Calculated properties

According to DFT (PBEsol), Mg3FeSi2O8 (Pmc21) has a heat of formation of -2.6 eV/atom.

According to DFT (PBE), the (10-10) surface plane of anti-CdI2-type argentous oxide (film thickness 11.1 Å) has a WF of 5.1 eV.

According to PBE+D3(BJ), a sheet of PbSiAs2 (R3m) (thickness 1 layer) (remark: doubtful) has an ionization potential of 3.8 eV.

According to PBEsol+D3(BJ), cadmium at the indium position in a sheet of InGaO2 (25% Cd doping) (remark: doubtful) has a total magnetization of the cell of 0.125 μ_B and a maximum atom-resolved spin moment of 0.029 μ_B.

At the SevenNet-0 (machine-learned potential) level, YScN2 (C2/m) shows a heat of formation of -1.8 eV/atom.

According to DFT (PBEsol), indium at the tin position in Y2Al3SnSi (Cm) (1 in every 4 substituted) has a unit-cell parameter a of 10.40 angstrom, a lattice constant b of 4.111 angstrom, a unit-cell edge length c of 6.780 angstrom, a mean distance between the dopant and its 9 nearest neighbours of 2.917 angstrom and a change in cell volume per atom of 0.011 %.

According to r2SCAN meta-GGA, Ge substituting for In (next to 1 As and 3 Sb) in In2AlAsSb2 (P3m1) (under +2% of biaxial strain in the (0001) plane (on the ordered crystal's own axes), 1 in 8) (remark: doubtful: it includes the strain energy of another functional's geometry) has an energy of substitution of 1.1 eV.

According to DFT (PBEsol), a (0001) film of Ti3In (about 7 Å thick, with tin in place of the outermost indium) has a WF of 4.3 eV.

According to DFT (PBE), the (10-10) surface plane of MoN (molybdenum mononitride) (P63/mmc) (film thickness 9.8 Å) (remark: doubtful: it includes the strain energy of another functional's geometry) has a surface energy of 2.0 J/m^2.

In experiments on Sc2O3 (cubic, Ia-3), the band gap is 6.0 eV. At the HSE03 level, Sc2O3 (scandium(III) oxide) (R-3c) shows a calculated Eg of 5.8 eV.

According to r2SCAN meta-GGA, the (110) surface plane of W2Mo (Cmme) (film thickness 5.1 Å) (remark: doubtful: it includes the strain energy of another functional's geometry) has a surface energy of 3.5 J/m^2.

At the MACE-MPA-0+D3(BJ) (machine-learned potential) level, the (11-20) surface plane of LaLuO3 (lanthanum lutetium oxide) (P3m1) (film thickness 3.8 Å) shows a surface energy of 1.3 J/m^2.

At the DFT (PBEsol) level, a (110) film of CuSe (copper monoselenide) (about 8 Å thick, with oxygen in place of the outermost selenium) shows a mean nearest-neighbour distance of 2.029 angstrom, a thickness between the outermost atoms of 4.565 angstrom and a substituent–host nearest-neighbor distance in the film of 1.893 angstrom.

According to PET-OMat-S (machine-learned potential), a neutral hafnium interstitial in Hf2SSe3 (P3m1) (relative to the pure elements, supercell of 24 atoms) (remark: doubtful: it includes the strain energy of another functional's geometry) has a formation enthalpy of -1.0 eV.

According to HSE06@PBE, Ge2PBr (Pmn21) has a calculated direct band gap of 1.704 eV.

According to PBE0@PBE, the (11-20) surface plane of wurtzite magnesium telluride (film thickness 11.4 Å) has an EA of 2.6 eV.